Computed values

Q: What does DFT-HSE06 give for TiIrRhIn intermetallic (I4̄m2, No. 119) ((001) biaxial strain, ε = -1%)?
A: The lowest optical phonon at the zone centre (negative if imaginary) is 142.9 cm⁻¹.

Task: estimate the DFT-PBEsol result for Pt₂CoAl₃ intermetallic (P4/mmm, No. 123) (uniaxially strained by -1.5% along [110]).
Answer: volume 13.2 Å³ per atom

Task: estimate the PET-OMat-S (machine-learned potential) result for Ti₅MoAu₂ intermetallic (P4̄m2, No. 115) (remark: without LO-TO splitting).
Answer: top optical phonon 316 cm⁻¹

Task: estimate the DFT-PBEsol result for Mo2CrMn3 (R-3m).
Answer: elastic constant C33 463.7 GPa, elastic constant C44 102.8 GPa, Poisson's ratio (Hill average) 0.341, longitudinal speed of sound in a polycrystal 6.876 km/s, transverse speed of sound in a polycrystal 3.377 km/s and elastic Debye temperature 491.1 K